Computed values

r2SCAN predicts that Sc₂GaSb (Cmcm) (uniaxial strain ε = -1.2% along [001]) (remark: doubtful: the k-mesh, or the interpolation on it, may be too coarse) has a shortest distance from Sc to its first shell of neighbours of 2.842 Å.